{"compound": "wurtzite Ga0.67Sc0.33N(0001) film sandwiched between N-terminated NbN(111) electrodes under short-circuit conditions", "system": "8 cation planes in the film, cation-ordered with zigzag chains of the minority species, lattice mismatch taken up by straining the rock-salt NbN, sharp-interface monodomain model", "method": "r²SCAN+rVV10", "remark": "this method missed its lab check; the electrode is strained by up to 6.2%; an electrode reconstructed; includes any change in the interface's bonding", "change in the electron barrier on polarization switching (pointing away from the electrode minus toward it) [eV]": 0.53, "change in the electron barrier on polarization switching (pointing away from the electrode minus toward it, scaled to a thick film) [eV]": 0.54, "effective screening length [Å]": 0.021}
{"compound": "wurtzite Al0.75Y0.25N(0001) film sandwiched between Nb-terminated NbN(111) electrodes under short-circuit conditions", "system": "8 cation planes in the film, cation-ordered with zigzag chains of the minority species, lattice mismatch taken up by straining the rock-salt NbN, sharp-interface monodomain model", "method": "TASK on r²SCAN+rVV10 geometries", "remark": "the same calculation in r2SCAN+rVV10 missed its lab check; the electrode is strained by up to 7.4%; an electrode reconstructed; includes any change in the interface's bonding", "change in the electron barrier on polarization switching (pointing away from the electrode minus toward it) [eV]": -0.31}
{"compound": "a shorted capacitor of polar (Pca21) ZrO2 (001) between Ir(111) electrodes", "system": "8 cation planes thick, fcc Ir strained to fit the film, abrupt single-domain model, polarization counted from cubic fluorite", "method": "r²SCAN+rVV10", "remark": "this method missed its lab check; the electrode is strained by up to 6.2%; includes any change in the interface's bonding", "change in the electron barrier on polarization switching (pointing away from the electrode minus toward it) [eV]": 0.30, "change in the electron barrier on polarization switching (pointing away from the electrode minus toward it, scaled to a thick film) [eV]": 0.32, "effective screening length [Å]": 0.026}
{"compound": "slab of hexagonal wurtzite Al0.67Sc0.33N(0001) in contact on both sides with the Ti-terminated surface of short-circuited TiB2(0001) electrodes", "system": "8-cation-plane alloy film, zigzag-chain minority-cation order, AlB2-type TiB2 strained to match, abrupt contacts, single-domain state", "method": "TASK on r²SCAN+rVV10 geometries", "remark": "the same calculation in r2SCAN+rVV10 missed its lab check; the electrode is strained by up to 6.8%; sensitive to spin; includes any change in the interface's bonding", "change in the electron barrier on polarization switching (pointing away from the electrode minus toward it) [eV]": -1.36}